{"formula": "H-terminated Si(001)-(2×1)", "case": "reaction GeH4(g) + H* → GeH3* + H2(g) (exchange with a surface group; the molecule's Ge atom gives one of its own H atoms to the leaving group, and takes the surface's) at a surface Si atom, 2.36 nm² cell", "xc": "r2SCAN+rVV10", "length of the new Ge-Si bond in the product [Å]": 2.37, "length of the new Ge-H bond in the product [Å]": 1.53}
{"formula": "clean Si(001)-(2×1) with one top-layer C neighbour that is not bonded to the reaction site, at the nearest like site", "case": "reaction GeH4(g) → GeH3* + H* (dissociative adsorption) at the two atoms of one dimer (bare Si and bare Si), 2.36 nm² cell", "xc": "r2SCAN+rVV10", "length of the new Ge-Si bond in the product [Å]": 2.37, "length of the new H-Si bond in the product [Å]": 1.49}
{"formula": "clean Si(001)-(2×1) with one top-layer As neighbour that is not bonded to the reaction site, at the nearest like site", "case": "reaction GeH4(g) → GeH3* + H* (dissociative adsorption) at the two atoms of one dimer (bare Si and bare Si), 2.36 nm² cell", "xc": "r2SCAN+rVV10", "length of the new Ge-Si bond in the product [Å]": 2.37, "length of the new H-Si bond in the product [Å]": 1.49}